Calculated properties

| compound | space group | system | theory | remark | result |
|---|---|---|---|---|---|
| FeCoPd2 | I4/mmm | (100) surface, 5.6 Å film | PBEsol+DMFT | - | largest lasting moment of a d shell in the paramagnet 2.967 μB; largest instantaneous moment of a d shell 3.055 μB |
| wurtzite-stannite Cu₂HgSiS₄ | - | substitutional Nb on the Si site (Nb(Si)), 1 in 4 | PBEsol+DMFT | - | largest lasting moment of a d shell in the paramagnet 0.743 μB; largest instantaneous moment of a d shell 1.746 μB |
| Fe₃Co₃Pd | I4mm | - | PBEsol+DMFT | - | largest lasting moment of a d shell in the paramagnet 2.517 μB; largest instantaneous moment of a d shell 2.755 μB |
| NbCo₃Ni₃Al | Amm2 | substitutional Ge on the Al site (Ge(Al)), 1 in 4 | PBEsol+DMFT | - | largest lasting moment of a d shell in the paramagnet 0.485 μB; largest instantaneous moment of a d shell 1.738 μB |
| HfFe₅ | F-43m | - | PBEsol+DMFT | - | largest lasting moment of a d shell in the paramagnet 2.330 μB; largest instantaneous moment of a d shell 2.653 μB |
| TiAl3-type VPd₃ | - | (100) facet, 7.6 Å film | PBEsol+DMFT | not the ground state | largest lasting moment of a d shell in the paramagnet 1.956 μB; largest instantaneous moment of a d shell 2.541 μB; mass enhancement of the quasiparticles 2.445 |
| Rb3CrH6 | Fm-3m | - | PBEsol+DMFT | - | largest lasting moment of a d shell in the paramagnet 3.305 μB; largest instantaneous moment of a d shell 3.481 μB |
| VSnPtS6 | Cm | neutral V interstitial, 27-atom cell | PBEsol+DMFT | - | largest lasting moment of a d shell in the paramagnet 2.224 μB; largest instantaneous moment of a d shell 2.559 μB |
| NbCrN | P4/nmm | B substituting for N, 1 in 8 | PBEsol+DMFT | - | largest lasting moment of a d shell in the paramagnet 0.166 μB; largest instantaneous moment of a d shell 1.949 μB |
| NbCo₄Au | F-43m | neutral Nb-on-Au antisite defect (Nb(Au)), 24-atom cell | PBEsol+DMFT | - | largest lasting moment of a d shell in the paramagnet 0.469 μB; largest instantaneous moment of a d shell 1.759 μB |
| LaCoBN | P4/nmm | Al substituting for B, 1 in 8 | PBEsol+DMFT | - | largest lasting moment of a d shell in the paramagnet 0.124 μB; largest instantaneous moment of a d shell 1.420 μB |
| Fe₅Ir | Cmmm | - | PBEsol+DMFT | - | largest lasting moment of a d shell in the paramagnet 2.062 μB; largest instantaneous moment of a d shell 2.490 μB |
| MnGa2S3Te | P1 | - | PBEsol+DMFT | - | largest lasting moment of a d shell in the paramagnet 4.775 μB; largest instantaneous moment of a d shell 4.800 μB |
| Mn₄LiCo₇Si₄ | Fd-3m | far pair | PBEsol+DMFT | - | largest lasting moment of a d shell in the paramagnet 3.368 μB; largest instantaneous moment of a d shell 3.545 μB |
| YMn6Ge6 | P6/mmm | As substituting for Ge (site 2 of 3), 16.7% As | PBEsol+DMFT | - | largest lasting moment of a d shell in the paramagnet 2.016 μB; largest instantaneous moment of a d shell 2.690 μB |
| VIrCoGa | F-43m | - | PBEsol+DMFT | - | largest lasting moment of a d shell in the paramagnet 1.292 μB; largest instantaneous moment of a d shell 1.836 μB |
| ZrW2MoN2 | P4mm | (110) surface, 6.4 Å film | PBEsol+DMFT | - | largest lasting moment of a d shell in the paramagnet 0.185 μB; largest instantaneous moment of a d shell 1.809 μB; mass enhancement of the quasiparticles 1.047 |
| PdInPb | Ima2 | - | PBEsol+DMFT | - | largest lasting moment of a d shell in the paramagnet 0.016 μB; largest instantaneous moment of a d shell 0.684 μB; mass enhancement of the quasiparticles 1.007 |
| MnFe6Al5 | - | (010) film, about 12 Å thick ({110} on the underlying cubic axes), with Mg for the outermost Al | PBEsol+DMFT | - | largest lasting moment of a d shell in the paramagnet 1.606 μB; largest instantaneous moment of a d shell 2.443 μB; mass enhancement of the quasiparticles 3.011 |
| FeNiZn₂ | P4/mmm | - | PBEsol+DMFT | - | largest lasting moment of a d shell in the paramagnet 2.026 μB; largest instantaneous moment of a d shell 2.401 μB |
| TiMnRhCo | F-43m | (110) surface, 6.3 Å film | PBEsol+DMFT | - | largest lasting moment of a d shell in the paramagnet 3.866 μB; largest instantaneous moment of a d shell 3.969 μB |
| BiMnSe₃ | P2₁/m | (100) facet, 12.0 Å film | PBEsol+DMFT | - | largest lasting moment of a d shell in the paramagnet 3.839 μB; largest instantaneous moment of a d shell 3.966 μB |
| MnPdP | P31m | neutral P monovacancy (V(P)) (3-fold site), 27-atom cell | PBEsol+DMFT | - | largest lasting moment of a d shell in the paramagnet 3.517 μB; largest instantaneous moment of a d shell 3.664 μB |
| Cr₂Al | P-3m1 | (10-10) facet, 3.5 Å film | PBEsol+DMFT | - | largest lasting moment of a d shell in the paramagnet 0.306 μB; largest instantaneous moment of a d shell 2.019 μB; mass enhancement of the quasiparticles 1.331 |
| Mn₃Pd₇ | C2/m | - | PBEsol+DMFT | not the ground state | largest lasting moment of a d shell in the paramagnet 4.038 μB; largest instantaneous moment of a d shell 4.124 μB |
| Mn₂Fe₃Al₄ | P-3m1 | (10-10) facet, 7.1 Å film | PBEsol+DMFT | - | largest lasting moment of a d shell in the paramagnet 3.608 μB; largest instantaneous moment of a d shell 3.727 μB |
| VSe₂ (vanadium diselenide) | P-6m2 | substitutional S on the Se site (S(Se)) (site 1 of 4), 1 in 24 | PBEsol+DMFT | - | largest lasting moment of a d shell in the paramagnet 0.654 μB; largest instantaneous moment of a d shell 1.901 μB |
| HfNbMn₂ | Fm-3m | - | PBEsol+DMFT | - | largest lasting moment of a d shell in the paramagnet 0.293 μB; largest instantaneous moment of a d shell 1.881 μB |
| K₃NiO₂ | P4₁2₁2 | - | PBEsol+DMFT | - | largest lasting moment of a d shell in the paramagnet 1.036 μB; largest instantaneous moment of a d shell 1.187 μB |
| Zn3V2O8 | Cmce | - | PBEsol+DMFT | - | largest lasting moment of a d shell in the paramagnet 0.026 μB; largest instantaneous moment of a d shell 1.478 μB |
| Co₂AgAl₄ | R3m | substitutional Mn on the Co site (Mn(Co)) (3-fold site), 1 in 8 | PBEsol+DMFT | - | largest lasting moment of a d shell in the paramagnet 3.260 μB; largest instantaneous moment of a d shell 3.454 μB |
| CuAuO₂ | I4₁22 | substitutional Ge on the Au site (Ge(Au)), 1 in 8 | PBEsol+DMFT | - | largest lasting moment of a d shell in the paramagnet 0.876 μB; largest instantaneous moment of a d shell 0.953 μB |